First-principles data

[PBE0] LiAgSe [P4/nmm], -2% biaxial strain in the (001) plane: calculated band gap = 1.63 eV
[r2SCAN] YIn4N5 [I4/m, No. 87], +1.5% biaxial strain in the (001) plane, other dimensions held: mean distance to the nearest neighbour = 2.315 Å, shortest distance from In to its first shell of neighbours = 2.298 Å, longest distance from In to its first shell of neighbours = 2.399 Å
[PET-OMAD-S (machine-learned potential)] Pb4SeTe3 [P3m1, No. 156] (remark: doubtful): volume = 39.8 Å³ per atom
[PET-OMat-S (machine-learned potential)] pyrite-type CdS2, +2% uniaxial strain along [111]: volume = 22.1 Å³ per atom